Within LAK, Al6As4BiSb in C222 (remark: doubtful: it includes the strain energy of another functional's geometry) is found to have an energy of mixing ΔE_mix (reference states: Al₃As₂Bi and Al₃As₂Sb, both in space group I4̄m2) of 0.804 meV/atom.